Within RPBE//r²SCAN+rVV10, the etch step NF3(g) → F (on 1 Ti) + NF2 (on 1 Ti), where the NF2 is held only through its F, with no bond from its N to the surface (NF3 breaking its N-F bond) on bare tetragonal SrTiO3(001), TiO2-ended (1.21 nm² cell) (remark: not checked against measurements) is found to have an energy of adsorption before the reaction step (negative if bound) of 0.09 eV. Within HISS, interstitial fluorine in amorphous indium gallium zinc oxide (In:Ga:Zn = 3:1:2) (at a site where it rests at charge -1 as a fluoride ion, with F bonded to Zn at 1.93 Å, Zn at 2.09 Å, Zn at 2.16 Å, Fermi level at the conduction band minimum, against ½F2) (remark: a learned potential made the glass; not checked against measurements; one site in one model; includes a lasting rearrangement of the glass) is found to have a charged-state formation energy (q = -1) of -4.02 eV. Within scalar-relativistic ωB97M-V, the Ti + Tc system (two neutral atoms in free space) (lowest electronic state found, relative to the separate atoms) (remark: not checked against measurements) is found to have a pair potential V(r) at r = 1.2 Å of 31.11 eV, a pair potential V(r) at r = 1.3 Å of 15.79 eV, a pair potential V(r) at r = 1.4 Å of 6.731 eV, a pair potential V(r) at r = 1.5 Å of 1.713 eV, a pair potential V(r) at r = 1.6 Å of -0.790 eV and a pair potential V(r) at r = 1.8 Å of -2.191 eV. An O atom (bonded to 3 Ga; 3.59 Å from the defect) at an O vacancy holding one H (charge +1; as H on metal; the missing O was bonded to 3 Ga; nearest metals Ga at 1.7 Å, Ga at 1.9 Å, Ga at 2.5 Å, Ga at 3.1 Å and Ga at 3.5 Å) in a-Ga2O3 was studied in DFT (r2SCAN) (remark: such values missed their lab check; a learned potential made the glass), where its oxygen-17 quadrupolar coupling C_Q equals 5.80 MHz and its asymmetry parameter of the nuclear quadrupole interaction equals 0.32. Within HISS, an N dangling bond (backed by three Ga) with O in place of the N near the interface of Si3N4 on the polar faces of GaN (1.0 Å into the GaN from interface 2, the N face, (000-1), of GaN against Si3N4) (remark: one site in one model; not checked against measurements) is found to have a passivation reaction energy (negative if exothermic) exchanging atoms with O2 molecules and N2 molecules (Fermi level at mid-gap of GaN) of -4.14 eV. A Zn atom (neighbours O at 1.92, 1.97, 2.00 and 2.02 Å; nearest metal Zn at 3.08 Å; 4.44 Å from the defect) at an O vacancy (charge +1; the missing O was bonded to 2 Ga and 1 Zn; nearest metals Ga at 1.9 Å, Zn at 2.3 Å, Ga at 2.4 Å, Ga at 2.9 Å and Ga at 3.3 Å) in amorphous Ga-Zn oxide (Ga:Zn = 2:1) was studied in HSE06 on r²SCAN geometries (remark: a learned potential made the glass; this form is never the stable one in HSE06), where its s-orbital spin population in the atom's PAW sphere equals 0.005 electrons, its p-orbital spin population in the atom's PAW sphere equals 0.003 electrons and its d spin density integrated over the atom's PAW sphere equals 0.001 electrons. PF3-covered Co/Si-terminated CoSi2(110) (1.21 nm² cell) was studied in rev-vdW-DF2, where its work function at an adsorbate density of 3.3 nm⁻² equals 5.57 eV, its average net Bader charge on each adsorbate at 3.3 nm^-2 equals -0.05 e, its work function at an adsorbate density of 4.1 nm⁻² equals 5.54 eV, its average net Bader charge on each adsorbate at 4.1 nm^-2 equals -0.06 e, its work function at an adsorbate density of 4.9 nm⁻² equals 5.48 eV and its average net Bader charge on each adsorbate at 4.9 nm^-2 equals -0.06 e. Within PBEsol ΔSCF on r²SCAN+rVV10 geometries, a Cl atom (bonded to Si; accepting an H bond from O; one of 2 alike) of intact adsorbed SiCl2 on hydroxylated α-Al2O3(0001), with 15.3 bridging OH per nm² (coverage 0.73 per nm²) (remark: not checked against measurements) is found to have a chemical shift ΔEb of the chlorine 2p3/2 binding energy relative to chlorine bonded to silicon in SiCl2 vapour of -2.92 eV.